InAsSe (Pnma)
functional: HSE06+D3
theoretical band gap: 1.15 eV

Nd3SbO7 (Cmcm)
functional: DD-r2SCANH
remark: 4f levels left out
theoretical band gap: 5.53 eV